## clean silicon (111)-2×2 surface with adatoms, reaction SiCl4(g) → SiCl3* + Cl* (dissociative adsorption; SiCl3 goes to the Si rest atom and Cl to the Si adatom) at an adatom and the nearest rest atom (bare Si and bare Si), calculated in a cell of 1.54 square nanometers
r2SCAN+rVV10 results
length of the new Si-Si bond in the product: 2.34 Å
length of the new Cl-Si bond in the product: 2.07 Å